Computed values

Ge3STe2(010) slab [Cm], 4.0 Å slab
functional: GGA-PBEsol
mean NN distance: 2.592 Å
slab thickness between the outermost nuclei: 2.344 Å
shortest interatomic distance: 2.408 Å

L10 PtCo(110) slab, 9.5 Å slab
functional: GGA-PBE
mean NN distance: 2.607 Å
slab thickness between the outermost nuclei: 7.584 Å
shortest interatomic distance: 2.583 Å